Computed values

According to r²SCAN+rVV10, the coincidence interface of Ir(111) with TiN(001) (matched at 16:11 surface cells, rotated by 4.3°, TiN strained by 3.6% and 0.3%) (remark: not checked against measurements; an idealized interface; the partner is strained, as a thick film wouldn't be; a lower structure may exist) has a W_sep, cleavage plane in Ir behind its interfacial layer of 4.89 J m⁻².